First-principles data

Within PET-MAD-S 1.6 (machine-learned potential), Bi₂GaS₄I (C2/m) is found to have a ΔHf of -0.57 eV/atom.

ZrNb₂C₂ (Immm) was studied in hybrid DFT (HSE06), where its ΔHf equals -0.82 eV/atom.

Within DFT (LDA), NbC (P-6m2) (remark: doubtful: it includes the strain energy of another functional's geometry) is found to have a ΔHf of -0.19 eV/atom. As measured, NbC (Fm-3m) has a formation enthalpy of -140.7 kJ/mol, or -0.7291 eV/atom (298 K).

Ir5Co7 (P3m1) was studied in AM05 (remark: not the ground state; doubtful: it includes the strain energy of another functional's geometry), where its ΔHf equals 0.07 eV/atom.

Co2Pt5Ir3Si5 (R3m) was studied in DFT (PBEsol), where its ΔHf equals -0.08 eV/atom.

HgBH₅ (C2/c) was studied in DFT (LDA) (remark: doubtful: it includes the strain energy of another functional's geometry), where its ΔHf equals 0.11 eV/atom.

ScHfNi4Al2 (P-6m2) was studied in TM, where its ΔHf equals -0.57 eV/atom.

Within DFT (r2SCAN), Pb₄HgS₅ (I4) is found to have a ΔHf of -0.54 eV/atom.

SrZn₃Ga (I4mm) was studied in MS2 (remark: doubtful: it includes the strain energy of another functional's geometry), where its ΔHf equals -0.27 eV/atom.

Within optPBE-vdW, Ca₂RuPdZn (Imm2) (remark: doubtful: it includes the strain energy of another functional's geometry) is found to have a ΔHf of -0.35 eV/atom.

Pb₂NiO₃F (P4/nmm) was studied in DFT (PBEsol) (remark: doubtful), where its ΔHf equals -1.21 eV/atom.

FeNiSb (P-62m) was studied in MACE-MPA-0 (machine-learned potential) (remark: not the ground state), where its ΔHf equals 0.10 eV/atom.

Within PET-OMat-S (machine-learned potential), TaPd₆Zn (P4/mmm) is found to have a ΔHf of -0.49 eV/atom.

Within PBEsol+D3, SrLa₂Te₂F₄ (I4/mmm) is found to have a ΔHf of -3.26 eV/atom.

MgTaRh₂ (Fm-3m) was studied in r2SCAN-L, where its ΔHf equals -0.56 eV/atom.

Within rev-vdW-DF2, Hf4ZrS8Te2 (C2/m) is found to have a ΔHf of -1.53 eV/atom.

KYSiSe₂S₂ (P2₁) was studied in DFT (LDA) (remark: doubtful: it includes the strain energy of another functional's geometry), where its ΔHf equals -1.38 eV/atom.

BiInSe₃ (R3m) was studied in r2SCAN+D3(BJ), where its ΔHf equals -0.56 eV/atom.

Within DFT (r2SCAN), Ti₇P₃ (P6₃mc) is found to have a ΔHf of -1.01 eV/atom.

Within DFT (r2SCAN), Cr₇Ga₃ (C2/m) (remark: doubtful) is found to have a ΔHf of -0.01 eV/atom.

Within DFT (r2SCAN), VSnO₂ (R-3m) is found to have a ΔHf of -1.91 eV/atom.

Within PET-OMat-S (machine-learned potential), TaMn₂In (P4/mmm) is found to have a ΔHf of 0.01 eV/atom.

Within OFR2, HfZr₄Zn₅ (P4/mmm) (remark: doubtful: it includes the strain energy of another functional's geometry) is found to have a ΔHf of -0.29 eV/atom.

Within r2SCAN-L, Nb₄C₅ (I4/m) (remark: doubtful: it includes the strain energy of another functional's geometry) is found to have a ΔHf of -0.18 eV/atom.

RuNiAl (P3m1) was studied in PET-OMat-S (machine-learned potential), where its ΔHf equals -0.04 eV/atom.

Within PET-MAD-S 1.6 (machine-learned potential), Ti₅In₃ (Cmmm) is found to have a ΔHf of -0.19 eV/atom.

NpP₂ (P4/nmm) was studied in PET-OMat-S (machine-learned potential), where its ΔHf equals -0.71 eV/atom.

Pd₆CuIn₂ (C2/m) was studied in PET-OMat-S (machine-learned potential), where its ΔHf equals -0.37 eV/atom.

CaPdO₃ (P6₃mc) was studied in r2SCAN+rVV10, where its ΔHf equals -1.55 eV/atom.

Within DFT (r2SCAN), LaZrAs2 (R-3m) is found to have a ΔHf of -1.57 eV/atom.

Within vdW-DF2, Mg₄ZnSeTe₄ (I-4m2) is found to have a ΔHf of -1.00 eV/atom.

SnZrVS₆ (P3m1) was studied in DFT (PBEsol) (remark: doubtful: it includes the strain energy of another functional's geometry), where its ΔHf equals -0.92 eV/atom.